Simulation summary

Within r2SCAN+rVV10, the ligand transfer O* + NbF5 → O-NbF4* + F*, which hands F to a top Mo atom (originally bonded to 6 O) on clean (010) facet of α-MoO3 (1.29 nm² surface cell) (remark: the slab may be too thin) is found to have a F-Mo separation at the saddle point (bond formed in the reaction) of 1.93 Å, a Nb-O separation at the saddle point (bond formed in the reaction) of 1.97 Å, a Nb-F separation at the saddle point (bond broken in the reaction) of 2.71 Å and a lower bound on the imaginary frequency of the transition state of 63 cm^-1.